According to DFT-PBE, HfNbB2 (space group R-3m) (on the lattice of HfNbC2) has a density of states within about 0.2 eV of the Fermi energy of 0.344 states/eV per atom and a Fermi-surface average of vF of 6.843 10⁵ m/s.